First-principles data

orthorhombic Sr2Au3CuGa4 (C222)
functional: HSE06 hybrid DFT
DOS near EF (about ±0.4 eV): 0.394 states/eV per atom

tetragonal TiTaC2 (P4mm)
functional: LAK
DOS near EF (about ±0.4 eV): 0.259 states/eV per atom

orthorhombic Ra2ZnBi2 (Ibam)
functional: PET-MAD-S 1.6 (machine-learned potential)
formation enthalpy: -0.8 eV/atom

ordered PtS1.5Se0.5, Sb_S (site 3 of 3) in a sheet, substituted fraction x = 1/18
functional: HSE06 hybrid DFT
remark: doubtful
vacuum work function: 6.3 eV

cubic Au3TaS4 (P-43m)
functional: HSE06 hybrid DFT
polycrystalline longitudinal sound velocity: 2.931 km/s
transverse acoustic velocity vT in polycrystalline form: 1.647 km/s
Debye temperature from elastic constants: 183.0 K

YBr3, neutral Br vacancy in a sheet, 32-atom cell
functional: HSEsol
remark: doubtful: the cell's symmetry or starting geometry may have kept it from a lower structure
calculated widest gap in the density of states around EF: 4.672 eV
maximum site-projected spin moment: 0.119 Bohr magnetons

(1 1 0)-oriented chalcopyrite CdSnSb2 surface, 9.2 Å thick film
functional: PET-MAD-S 1.6 (machine-learned potential)
surface energy per unit area: 0.5 J/m²

delta-AuSn (P6_3/mmc), Sc_Au, substituted fraction x = 1/16
functional: HSE06 hybrid DFT
DOS near EF (about ±0.4 eV): 0.326 states/eV per atom

LaNi2SbN (Cmcm)
functional: BLYP
calculated energy gap: 0.0 eV

tetragonal ordered Mg0.5Zn2.5BN3 (I4/mmm)
functional: DFT-LDA
remark: doubtful: it includes the strain energy of another functional's geometry
mixing energy relative to Mg3BN3 and Zn3BN3 in the P4/mmm structure: -17.99 meV atom⁻¹

Mn2FeGa, (110)-oriented film, ca. 8 Å thick, outermost gallium exchanged for tin
functional: r2SCAN meta-GGA
magnetic moment: 1.8 μ_B/atom

monoclinic ordered Cs0.5Rb1.5ZnSn (Pm), Al_Zn, substituted fraction x = 1/8
functional: r²SCAN+D3(BJ)-ATM
remark: doubtful: it includes the strain energy of another functional's geometry
ΔE_sub: 0.5 eV